DFT results

## nitrogen substituting for silicon with added hydrogen close to the interface between HfO₂ and Si(001), 2.1 Å below the upper HfO₂/Si(001) interface (interface 1), in the Si
TASK results
remark: one site in one model; one charge is only metastable; includes a wider rearrangement of the stack; its depth differs with its charge; the same calculation in HSE06 missed its lab check
ε(+2/0) − E_VBM, Si: -0.05 eV
ε(+1/0) − E_VBM, Si: -0.63 eV

## interstitial H near the interface of HfO2/SiO2 on Si(110), 1.8 Å into the amorphous SiO2 from interface 1, the upper (110) face of Si against SiO2, bonded to 1 O at charge +1, bonded to 1 Hf + 1 Si at charge -1
HSE06 results
remark: one site in one model; its depth differs with its charge; this method missed its lab check
ε(+1/-1) − E_VBM, Si: 0.71 eV
(+1/-1) charge transition level below the CBM of Si: 0.42 eV
thermodynamic transition level ε(+1/-1) relative to the valence band maximum of amorphous SiO₂: 4.31 eV
depth of the (+1/-1) defect level below the conduction band edge of amorphous SiO₂: 3.17 eV
thermodynamic transition level ε(+1/-1) relative to the valence band maximum of amorphous HfO₂: 3.56 eV
depth of the (+1/-1) defect level below the conduction band edge of amorphous HfO₂: 2.00 eV

## interstitial H near the interface of Si3N4 on Si(111), 1.3 Å into the amorphous Si3N4 from interface 2, bonded to 1 N at charge +1, bonded to 1 N at charge -1
TASK results
remark: one site in one model; its rebonding leaves an atom further out short of a bond; the H stays a proton, with its electrons on the stack's own atoms; not converged with the cell's size; the same calculation in HSE06 missed its lab check
ε(0/-1) − E_VBM, Si: 0.86 eV

## interstitial H near the SiO₂/Si(111) interface, host a-SiO₂, depth from interface 1: 3.4 Å, bonded neighbors: 1 O at q = +1, 1 Si at q = -1
HISS results
remark: one site in one model; includes a wider rearrangement of the stack; its rebonding leaves an atom further out short of a bond; the same calculation in HSE06 missed its lab check
ε(+1/-1) − E_VBM, Si: 1.41 eV

## interstitial O near the interfaces of the Hf₀.₅Zr₀.₅O₂/SiO₂/Si(001) structure, SiO₂ on the lower Si(001) face, interface 4, 0.1 Å into the Si, bonded to 2 Si for q = 0, to 2 Si for q = -2
HSE06 results
remark: one site in one model; one charge is only metastable; the defect moves or rebonds away from this site; not converged with the cell's size; this method missed its lab check
ε(0/-1) − E_VBM, Si: 2.14 eV
(0/-1) charge transition level below the CBM of Si: -1.02 eV
thermodynamic transition level ε(0/-1) relative to the valence band maximum of amorphous Hf₀.₅Zr₀.₅O₂: 5.43 eV
depth of the (0/-1) defect level below the conduction band edge of amorphous Hf₀.₅Zr₀.₅O₂: -0.12 eV
thermodynamic transition level ε(0/-1) relative to the valence band maximum of amorphous SiO₂: 5.96 eV
depth of the (0/-1) defect level below the conduction band edge of amorphous SiO₂: 1.51 eV

## N vacancy with added O near the Si₂N₂O/Si(001) interface, at a depth of 0.2 Å in the Si from interface 1
r2SCAN results
remark: one site in one model; one charge is only metastable; includes a wider rearrangement of the stack; the same calculation in HSE06 missed its lab check
ε(0/-1) − E_VBM, Si: 0.77 eV

## silicon vacancy close to the Si(001)/Al₂O₃ interface, 1.8 Å into the Si from interface 2, the lower (001) face of Si against Al2O3, at a site bonded to 4 Si
r2SCAN results
remark: one site in one model; one charge is only metastable; a nearby site is lower; a lower state of another sort isn't counted; the defect moves or rebonds away from this site; includes a wider rearrangement of the stack; the carrier is trapped on other atoms nearby; the same calculation in HSE06 missed its lab check
ε(0/-1) − E_VBM, Si: 0.83 eV

## Si₄O₅N₂/Si(001) interface with a nearby oxygen vacancy, interface 2, depth 4.8 Å into a-Si₄O₅N₂, 2 silicon neighbors
r2SCAN results
remark: one site in one model; one charge is only metastable; the carrier is trapped on other atoms nearby; its rebonding leaves an atom further out short of a bond; the same calculation in HSE06 missed its lab check
ε(+1/0) − E_VBM, Si: -0.88 eV